Crystal & Space group & Functional & Result \\
\hline
rhombohedral strontium yttrium sulfide (SrYS$_{2}$) & No. 166 & DFT-r2SCAN & minimum plasma energy over polarizations 1.38 eV; solar absorptance of a flat surface 50 %; plasmonic quality factor −ε$_{1}$/ε$_{2}$ at 633 nm 1.38; reflectance (633 nm) 60 %; luminous transmittance in daylight (10 nm film) 85 %; absolute reflectance anisotropy between polarizations at 633 nm 12 points \\
Sr2Cu3O5 & Cmmm & DFT-r2SCAN & minimum plasma energy over polarizations 0.54 eV; solar absorptance of a flat surface 56 %; plasmonic quality factor −ε$_{1}$/ε$_{2}$ at 633 nm 0.00; reflectance (633 nm) 31 %; absolute reflectance anisotropy between polarizations at 633 nm 53 points \\